Computed values

r2SCAN gives SiGe4C [P3m1] (under 6 GPa) a D(E) averaged from about 0.2 eV below to about 0.2 eV above EF of 0.071 states/eV per atom.